First-principles data

compound, symmetry, system, functional, result
Mg2 O1 S3 Sn1, No. 8, +3.6% shear strain between [001] and [010], HSE06, mean NN distance 2.231 Å; d_min(Sn–first shell) 2.162 Å; first-shell Sn bond distance (max.) 2.206 Å
stannite Cu2ZnSiTe4, No. 121, "+1.5% uniaxial strain along [110], other dimensions held", r²SCAN, mean NN distance 2.581 Å; d_min(Zn–first shell) 2.681 Å; first-shell Zn bond distance (max.) 2.698 Å